First-principles data

[r²SCAN shifted to the HSE06 gap] Na3TlRh2O6 (space group C2/m, #12): refractive index at 589 nm normal to the ab plane = 2.13, n_a(589 nm) = 2.63, index of refraction for b-polarized light (589 nm) = 2.64
[r²SCAN shifted to the HSE06 gap] K2PtTe3O12 (space group R-3m, #166): refractive index perpendicular to the c axis at 589 nm = 2.01, refractive index n in the crystallographic c direction at λ = 589 nm = 2.07
[r²SCAN shifted to the HSE06 gap with spin–orbit coupling] NaTlIBr (space group R3m): refractive index perpendicular to the c axis at 589 nm = 2.18, refractive index n in the crystallographic c direction at λ = 589 nm = 2.33
[r²SCAN+U shifted to the HSE06 gap] BaUNbO6 (space group P-31c, #163): refractive index perpendicular to the c axis at 589 nm = 2.09, refractive index n in the crystallographic c direction at λ = 589 nm = 1.90
[r²SCAN shifted to the HSE06 gap] Ca2InO3F (space group P4/nmm, #129): refractive index perpendicular to the c axis at 589 nm = 1.80, refractive index n in the crystallographic c direction at λ = 589 nm = 1.82
[r²SCAN shifted to the HSE06 gap with spin–orbit coupling] CsTlZnBr4 (space group P21/m, #11): index of refraction for b-polarized light (589 nm) = 1.94, index of refraction at 589 nm along a principal axis tilted 44° from a = 1.98, RI at 589 nm (21° from the c axis) = 2.00
[r²SCAN+rVV10 shifted to the HSE06 gap] CsBiBe2Cl8 (space group R-3, #148): refractive index perpendicular to the c axis at 589 nm = 1.91, refractive index n in the crystallographic c direction at λ = 589 nm = 1.93
[r²SCAN+rVV10 shifted to the HSE06 gap] BaAgAs (space group P63/mmc, #194): refractive index perpendicular to the c axis at 589 nm = 4.56, refractive index n in the crystallographic c direction at λ = 589 nm = 3.62